Calculated properties

Ti6Fe7Al16 [Fm-3m] by DFT (r2SCAN) -> volume scaling exponent of the magnetic moment 1.87, bulk modulus of elasticity 121 GPa
Mn2SbAs [P-6m2] by DFT (r2SCAN) -> volume scaling exponent of the magnetic moment 0.78, bulk modulus of elasticity 53.0 GPa
SrCuMnS3 [P21/m] by DFT (r2SCAN) -> volume scaling exponent of the magnetic moment 0.43, bulk modulus of elasticity 60.0 GPa
CoO2 [Pnnm] by r2SCAN+U -> volume scaling exponent of the magnetic moment 0.44, bulk modulus of elasticity 245 GPa
NiZr3Sc3Te2 [P-62m] by DFT (r2SCAN) -> volume scaling exponent of the magnetic moment 6.53, bulk modulus of elasticity 101 GPa
Ga2Ba8Ge [C2/m] by DFT (r2SCAN) -> volume scaling exponent of the magnetic moment 3.13, bulk modulus of elasticity 12.6 GPa
Ba2CeCu2Te5 [C2/m] by r2SCAN+rVV10 -> volume scaling exponent of the magnetic moment 1.03, bulk modulus of elasticity 39.3 GPa
ZrFe2Zn20 [Fd-3m] by DFT (r2SCAN) -> volume scaling exponent of the magnetic moment 2.11, bulk modulus of elasticity 103 GPa
Rh9MnV2 [P4/mmm] by DFT (r2SCAN) -> volume scaling exponent of the magnetic moment 0.71, bulk modulus of elasticity 252 GPa
Co5Fe3 [Cmmm] by DFT (r2SCAN) -> volume scaling exponent of the magnetic moment 0.30, bulk modulus of elasticity 208 GPa
Sn3Gd8O8 [C2/m] by DFT (r2SCAN) -> volume scaling exponent of the magnetic moment 0.02, bulk modulus of elasticity 90.7 GPa
IrLa4 [I4_1/amd] by DFT (r2SCAN) -> volume scaling exponent of the magnetic moment 1.45, bulk modulus of elasticity 35.2 GPa
SrCr3B4O12 [R32] by r2SCAN+U -> volume scaling exponent of the magnetic moment 0.40, bulk modulus of elasticity 165 GPa
GaCrRh2 [Fm-3m] by DFT (r2SCAN) -> volume scaling exponent of the magnetic moment 0.72, bulk modulus of elasticity 206 GPa
Pd3Rh2Fe3 [Pmmm] by DFT (r2SCAN) -> volume scaling exponent of the magnetic moment 0.31, bulk modulus of elasticity 190 GPa
Fe2Ba2Ge2N [C2/m] by DFT (r2SCAN) -> volume scaling exponent of the magnetic moment 0.57, bulk modulus of elasticity 47.3 GPa